We ran r2SCAN+U on Li8Co5Fe3O16 (space group P2/m, monoclinic) and found that its net magnetization is 0.00 μ_B/atom.